Calculated properties

Compound & Space group & System & Method & Remark & Result \\
\hline
monoclinic Na$_{2}$GeS$_{3}$ & P2$_{1}$/c & Ga-on-Ge substitution ($\mathrm{Ga_{Ge}}$), 12.5% Ga & r²SCAN & - & total magnetic moment per cell 1 μ_B; largest atomic spin magnetic moment 0.362 μ_B \\
trigonal LaHfSbO$_{6}$ & P312 & (11$\bar{2}$0) surface, 5.4 Å film & HSEsol & - & calculated minimum direct energy gap 4.201 eV \\
monoclinic ScAg$_{8}$Zn$_{2}$ & C2/m & - & PBEsol & without LO-TO splitting & highest-frequency Γ mode without LO–TO splitting 227 cm^-1 \\
monoclinic Y$_{5}$CS$_{5}$ & C2/m & (010) surface, 8.1 Å film & r²SCAN+SOC & - & work function φ 2.88 eV \\